DFT results

B2 WMo [Pm-3m] | PBEsol (remark: doubtful) | mean Fermi speed 5.728 10⁵ m/s
NiAs-type ScTe, +3% biaxial strain parallel to (0001) | PBEsol (remark: doubtful) | mean Fermi speed 3.455 10⁵ m/s
trigonal TaTiCN [P3m1] | optB88-vdW (remark: doubtful) | mean Fermi speed 3.840 10⁵ m/s
B2 AgCd | LDA (remark: doubtful) | mean Fermi speed 14.77 10⁵ m/s
cubic ReO3 [Pm-3m], [001] axis strained by +2%, remaining dimensions unchanged | LDA | mean Fermi speed 8.919 10⁵ m/s | energy relative to the unstrained structure 10.04 meV atom⁻¹ | σ_uniaxial (tensile > 0) 12.58 GPa
tetragonal ordered Al0.5Ga0.5Bi [P-4m2] | PBEsol (remark: doubtful) | mean Fermi speed 6.197 10⁵ m/s
orthorhombic GePbCSn [Pmm2], under 4.5 GPa pressure | MS2 (remark: doubtful) | mean Fermi speed 7.809 10⁵ m/s
monoclinic P3Sb [Pm] | PBEsol (remark: doubtful) | mean Fermi speed 4.698 10⁵ m/s
trigonal Ag2AuSn [P3m1], (0001) in-plane biaxial strain of +1.5%, no out-of-plane cell relaxation | vdW-DF-cx | mean Fermi speed 11.18 10⁵ m/s | energy relative to the unstrained structure 5.569 meV atom⁻¹ | average in-plane stress (tensile positive) 2.742 GPa
hexagonal ordered Hf0.5Zr0.5N [P-6m2] | LDA (remark: doubtful) | mean Fermi speed 4.850 10⁵ m/s
cubic NbN [Fm-3m] | r2SCAN | mean Fermi speed 9.201 10⁵ m/s
tetragonal Ga2Ir [P4/mmm] | rSCAN (remark: doubtful) | mean Fermi speed 7.771 10⁵ m/s